compound & system & theory & remark & result \\
\hline
the aqueous cleavage of the Ga-As bond of Ga(OH)2(H2O)-AsH2 (a cluster model of GaAs) by OH⁻ & no further explicit waters, etchant at 1 mol/L, hydrolysis & r2SCAN-D4/SMD//B3LYP-D4 & this method missed its lab check; includes the metal's uptake of water; the metal may hold too few waters; with so few waters the separated reactants lie too high, so the etchant seems too reactive & Gibbs free energy change from the isolated reactants to the first transition state, where the gallium–oxygen bond forms and the gallium–arsenic bond breaks, at 25 °C -6.5 kJ/mol \\
the aqueous cleavage of the Si-N bond of Si(NH2)F2-N(SiH3)2 (a cluster model of silicon nitride) by HF with HCl & 3 further explicit waters, etchant at 1 mol/L, its parts already together, associative path & ωB97M-V/SMD//B3LYP-D4 & this method missed its lab check; in ωB97M-V/SMD it lies below a neighboring minimum, so is no barrier from that side & G$_{rel}$ of the Si–F bond-forming, H-transfer transition state TS1 (25 °C, zero at separated reactants) 13.1 kJ/mol; free energy of the H-transfer transition state TS3 relative to the isolated reactants at 25 °C -43.1 kJ/mol \\